Computed values

Compound & Symmetry & System & Theory & Remark & Result \\
\hline
wurtzite AlN with Sc on 41.7% of the cation sites & - & (0001) film at +1% biaxial strain, one quasi-random Al28Sc20N48 cell & r2SCAN meta-GGA & not checked against measurements & longitudinal sound velocity v$_{33}$^D 8.17 km/s \\
amorphous In-Ga oxide (In:Ga = 1:5) & - & O atom (bonded to 3 Ga; 2.45 Å from the defect) at an O vacancy (charge 0; the missing O was bonded to 2 In and 2 Ga; nearest metals In at 2.0 Å, In at 2.0 Å, Ga at 2.1 Å, Ga at 2.5 Å and Ga at 3.1 Å) & r2SCAN meta-GGA & such values missed their lab check; a learned potential made the glass & C_Q(¹⁷O) 6.47 MHz; quadrupolar asymmetry 0.36 \\
reaction Rh(EtCp)(chd)* → Rh(cyclo[CH2CHCHCHCHCH])(EtCp)* + H* on Rh(211) & - & chd: 1,3-cyclohexadiene & harmonic transition-state theory on RPBE//rev-vdW-DF2 & a bond is so stretched that an adsorbate may be little more than its pieces; further bonds break past the saddle & base-10 logarithm of the per-site reverse rate constant in s⁻¹ at 300 °C and unit coverages -6.5 \\
Mo(110), with half a layer of O in threefold hollows (2×1) & - & C atom (in C2F3O2; bonded to 3 F and C) of reacted CF3COOH (split into C2F3O2 (on Mo) and H (on Mo)), coverage 0.89 per nm² & PBEsol ΔSCF on r²SCAN+rVV10 geometries & its lab check passed, but had no case like this; other products may be lower & C 1s binding energy (referenced to the Fermi level, calibrated to one measured line) 291.70 eV \\
amorphous Al2O3 with 7.2 OH per nm² & - & full inhibitor layer of butyl(dimethylamino)dimethylsilane (bound by SiMe2(nBu)(NMe2) + H* → SiC6H15* + C2H7N), 1.11 nm² cell, 2.7 molecules per nm² & r²SCAN+rVV10 & one patch of a glass that a learned potential made; the slab has a lower form & average silicon–oxygen distance for the bonds that attach the adsorbate to the surface 1.64 Å; Bader charge of the largest adsorbed moiety of a molecule, averaged over the molecules 0.83 e; change in the surface-normal dipole moment per cell compared with the uninhibited surface, positive if its positive end is on the vacuum side -0.11 e Å \\
zinc-blende BN & - & carbon-on-nitrogen substitution, charge -1, atom: N with 4 B at 1.54 to 1.59 Å, 2.6 Å from the defect & r2SCAN meta-GGA & - & N Bader charge q (ground state) -2.20 e; change in N Bader charge relative to the perfect crystal -0.01 e \\
single H substituting for one O in amorphous In–Ga oxide of composition In:Ga = 1:2 & - & charge +1, with H bonded to Ga at 1.72 Å, Ga at 1.82 Å, and 2.31 Å from the nearest O & r2SCAN meta-GGA & a learned potential made the glass; this method's wavenumbers just missed their lab check & highest harmonic vibrational frequency of H 1510 1/cm; net charge on H by Bader partitioning -0.54 e \\
hexagonal La$_2$O$_3$ & P-3m1 & titanium-on-lanthanum substitution, in its lowest form at each charge & r2SCAN meta-GGA & the supercell may bias an open shell's anisotropy; not checked against measurements & lowest eigenvalue of the elastic dipole tensor in charge state +2, with the Fermi level at the VBM (positive for lattice expansion) -7.2 eV; middle principal elastic dipole moment at charge +2, Fermi level at VBM (sign convention: positive expands the crystal) -5.9 eV; largest principal elastic dipole component, q = +2, Fermi level referenced to and set at the VBM (positive sign for lattice dilation) 5.3 eV \\
amorphous Si$_3$N$_4$ surface with 4.3 NH$_2$ nm⁻² and 4.3 NH nm⁻² & - & reaction Mo(PhEt)2 → Mo(PhEt)* + PhEt (Mo(PhEt)2 = bis(ethylbenzene)molybdenum), 1.16 nm² cell, gas at 10 Pa & transition-state theory on optB88-vdW//r²SCAN+rVV10 & r2SCAN+rVV10 missed its lab check on sticking probabilities; a lower path may exist; an upper limit; crowded by its periodic images; from a constrained structure, not a true saddle; its edge-sharing tetrahedra may be unusually reactive; one patch of a glass that a learned potential made; the slab has a lower form; with estimated vibrations & Arrhenius activation energy for reaction from the adsorbed state (250 °C) 1.78 eV; log10 of the rate constant from the adsorbed state in s⁻¹ at 250 °C -6.1 \\
wurtzite-structure AlN containing 25 at.% magnesium and 25 at.% tin relative to total cations & - & stress-free, one quasi-random Al24Mg12Sn12N48 cell, single domain & DFT (PBEsol) & the same calculation in r2SCAN+rVV10 missed its lab check & piezoelectric strain constant d$_{33}$ 8.9 pm/V; piezoelectric strain constant d$_{31}$ -3.8 pm/V; piezoelectric strain constant d$_{15}$ -5.2 pm/V; effective piezoelectric coefficient d33,f of a clamped film along c 6.16 pm/V \\
Al$_2$Ca & Fd-3m & Ca_Al–V_Al defect complex & RPBE + transition-state theory with r²SCAN vibrations & the same calculation in r2SCAN missed its lab check on diffusion in compounds & base-10 logarithm of the defect diffusivity in cm²/s at 300 °C -11.6 \\
reaction Ru(EtCp)2(g) + 1/3 Si3H8(g) → RuSi(s) + 2 cyclo[C(CHCH3)CHCHCHCH](g) + 7/3 H2(g) & - & - & r²SCAN+rVV10//rev-vdW-DF2 & this method missed its lab check, putting depositions too far uphill & reaction energy (electronic) 1.27 eV; Gibbs reaction energy at 200 °C, all gases at 1 bar each -1.15 eV; Gibbs reaction energy at 300 °C, all gases at 1 bar each -1.58 eV; Gibbs reaction energy at 400 °C, all gases at 1 bar each -2.01 eV \\
the reaction SiN(CH3)2* + H* → HN(CH3)2* + Si* on Mo/Si-terminated tetragonal MoSi2(110) & - & - & harmonic transition-state theory on RPBE//rev-vdW-DF2 & - & lg(k$_f$/s⁻¹) at 200 °C, site-normalised, unit coverages -0.8; lg(k$_f$/s⁻¹) at 300 °C, site-normalised, unit coverages 1.7; lg(k$_f$/s⁻¹) at 400 °C, site-normalised, unit coverages 3.4; base-10 logarithm of the per-site reverse rate constant in s⁻¹ at 300 °C and unit coverages -1.3 \\
gaseous RhMe & - & name: methylrhodium & ωB97X-D3(BJ) & a ground state's spin is unsure & zero-point energy E$_{ZP}$ 0.943 eV; minimum harmonic frequency ω$_{min}$ 525 1/cm; highest ν$_{harm}$ 3102 1/cm \\
a bilayer of MoSSe (S-Mo-Se from the bottom) on WSe2 in AbA CbC stacking & - & sites lettered from the bottom, anions in capitals, strained to a common lattice & RPA@PBEsol on r²SCAN+rVV10 geometries & not checked against measurements; sensitive to the layer spacing, which this method didn't relax & E − E(AbA BaB) 16.92 meV per unit cell \\
ScAl$_7$N$_8$ & Cm & hydrogen interstitial, an ordered alloy & r²SCAN with HSE06 band edges & a lower state may be missing; the host's gap may be too narrow & (+/-) thermodynamic transition level above the valence band edge 3.33 eV; (+/-) thermodynamic transition level below the conduction band edge 2.02 eV \\